DFT results

PBE predicts that In2AlP2As (P3m1) (on the lattice of Ga2AlP2As) has a mean nearest-neighbor separation of 2.390 Å and a mean bond length between the In site and its 4 nearest neighbours of 2.459 Å.
PBEsol predicts that AlCu2InO4 (P-3m1) (on the lattice of ScCu2InO4) has a mean nearest-neighbor separation of 1.927 Å and a mean bond length between the Al site and its 6 nearest neighbours of 2.075 Å.
r²SCAN gives TiZr₂HfO₈ (Cm) (-3.6% strain along the [100] axis, no transverse cell relaxation) a mean nearest-neighbor separation of 1.991 Å, a shortest Ti nearest-neighbour distance of 1.921 Å and a distance from titanium to the furthest atom in its first coordination sphere of 2.012 Å.
PBE gives Fe3Co2Ni (Cmmm) (+3% biaxial strain in the (001) plane, other dimensions held) a mean nearest-neighbor separation of 2.502 Å, a shortest Ni nearest-neighbour distance of 2.512 Å and a distance from nickel to the furthest atom in its first coordination sphere of 3.022 Å.
PBE gives ordered Hf₀.₆Zr₀.₄C (C2/m) (+1.6% strain along the [001] axis, no transverse cell relaxation) a mean nearest-neighbor separation of 2.340 Å, a shortest C nearest-neighbour distance of 2.337 Å and a distance from carbon to the furthest atom in its first coordination sphere of 2.362 Å.
PBE predicts that manganese silicon nitride (Pna2₁) (strained +3% in shear between [100] and [001]) has a mean nearest-neighbor separation of 1.835 Å, a shortest Mn nearest-neighbour distance of 2.072 Å and a distance from manganese to the furthest atom in its first coordination sphere of 2.117 Å.
r²SCAN gives Al₂In₂N₃P (Pmm2) ((001) biaxial strain, ε_∥ = +2.25%, ε_⊥ = 0) a mean nearest-neighbor separation of 2.082 Å, a shortest N nearest-neighbour distance of 1.965 Å and a distance from nitrogen to the furthest atom in its first coordination sphere of 2.225 Å.
PBE gives FeB-type titanium monosilicide (Pnma) ((001) biaxial strain, ε_∥ = -2.25%, ε_⊥ = 0) a mean nearest-neighbor separation of 2.451 Å, a shortest Si nearest-neighbour distance of 2.369 Å and a distance from silicon to the furthest atom in its first coordination sphere of 2.736 Å.
PBEsol predicts that a two-dimensional (2D) nanosheet of lead(II) selenide (cell parameters taken from SnSe) has a mean nearest-neighbor separation of 2.805 Å, a thickness d from the bottommost to the topmost atom of 2.821 Å and a mean bond length between the Pb site and its 5 nearest neighbours of 2.956 Å.
PBE+D3(BJ) predicts that BiSb₃SeTe₅ (Cm) ((100) biaxial strain, ε_∥ = +2.4%, ε_⊥ = 0) has a mean nearest-neighbor separation of 3.000 Å, a shortest Sb nearest-neighbour distance of 2.831 Å and a distance from antimony to the furthest atom in its first coordination sphere of 3.245 Å.
PBEsol predicts that tetragonal PTO (+2.4% strain along the [110] axis, no transverse cell relaxation) has a mean nearest-neighbor separation of 2.005 Å, a shortest O nearest-neighbour distance of 1.768 Å and a distance from oxygen to the furthest atom in its first coordination sphere of 1.991 Å.
r2SCAN+D3(BJ) predicts that ZrSe3 (P21/m) (+2% uniaxial strain along [010], other dimensions held) has a mean nearest-neighbor separation of 2.545 Å, a shortest Se nearest-neighbour distance of 2.343 Å and a distance from selenium to the furthest atom in its first coordination sphere of 2.887 Å.
PBEsol gives hafnium monosilicide (Cmmm) (cell parameters taken from TiSi) a mean nearest-neighbor separation of 2.624 Å and a mean bond length between the Hf site and its 12 nearest neighbours of 2.722 Å.
PBE predicts that WZrGe₂ (Immm) (cell parameters taken from ZrTaGe₂) has a mean nearest-neighbor separation of 2.684 Å and a mean bond length between the W site and its 4 nearest neighbours of 2.661 Å.
PBE predicts that iridium dioxide (P4₂/mnm) (+2% strain along the [001] axis, no transverse cell relaxation) has a mean nearest-neighbor separation of 1.991 Å, a shortest O nearest-neighbour distance of 1.991 Å and a distance from oxygen to the furthest atom in its first coordination sphere of 2.033 Å.
PBE gives monoclinic gallium sesquisulfide (strained +6.75% in shear between [100] and [010]) a mean nearest-neighbor separation of 2.287 Å, a shortest S nearest-neighbour distance of 2.238 Å and a distance from sulfur to the furthest atom in its first coordination sphere of 2.386 Å.
PBE+D3(BJ) predicts that SnSSe (P3m1) (cell parameters taken from GeSSe) has a mean nearest-neighbor separation of 2.569 Å and a mean bond length between the Sn site and its 6 nearest neighbours of 2.585 Å.
PBE gives V₂GdYO₆ (P4/mmm) (cell parameters taken from LaGdV₂O₆) a mean nearest-neighbor separation of 2.091 Å and a mean bond length between the Y site and its 12 nearest neighbours of 2.714 Å.
r²SCAN gives ZrTi3Si4 (Pm) (+1% biaxial strain in the (001) plane, other dimensions held) a mean nearest-neighbor separation of 2.525 Å, a shortest Ti nearest-neighbour distance of 2.583 Å and a distance from titanium to the furthest atom in its first coordination sphere of 2.858 Å.
PBE gives TiZrBa₂O₆ (P4/mmm) ((001) biaxial strain, ε_∥ = +2%, ε_⊥ = 0) a mean nearest-neighbor separation of 2.233 Å, a shortest Ba nearest-neighbour distance of 2.954 Å and a distance from barium to the furthest atom in its first coordination sphere of 2.970 Å.
PBE+D3(BJ) predicts that ZrHf₂Se₆ (P3̄m1) ((0001) biaxial strain, ε_∥ = +1.6%, ε_⊥ = 0) has a mean nearest-neighbor separation of 2.686 Å, a shortest Zr nearest-neighbour distance of 2.695 Å and a distance from zirconium to the furthest atom in its first coordination sphere of 2.695 Å.
PBEsol predicts that TaNb5AsP5 (Cm) (+1.5% shear strain between [001] and [010]) has a mean nearest-neighbor separation of 2.513 Å, a shortest P nearest-neighbour distance of 2.501 Å and a distance from phosphorus to the furthest atom in its first coordination sphere of 2.565 Å.
LDA predicts that ScInO₃ (P3m1) (cell parameters taken from LaScO₃) has a mean nearest-neighbor separation of 2.181 Å and a mean bond length between the In site and its 8 nearest neighbours of 2.455 Å.
PBE gives cadmium chromium sulfide thiospinel ((001) biaxial strain, ε_∥ = +1%, ε_⊥ = 0) a mean nearest-neighbor separation of 2.449 Å, a shortest Cr nearest-neighbour distance of 2.433 Å and a distance from chromium to the furthest atom in its first coordination sphere of 2.440 Å.